Calculated properties

- Ni₉Fe₃Li₂Si₄P₃ (P6̄, No. 174): DFT-r2SCAN frequency shift per unit pressure of the highest Gamma-point phonon 5.11 cm⁻¹ per GPa, mode Grüneisen parameter γ_i for the highest zone-centre optical mode 1.83, pressure-induced shift rate of the highest-frequency Raman peak 5.11 cm⁻¹ per GPa, minimum Grüneisen parameter of zone-center modes above 50 cm⁻¹ 1.09, bulk modulus from hydrostatic compression 156 GPa, highest zone-centre vibrational wavenumber excluding the longitudinal-optical (LO) shift 436 1/cm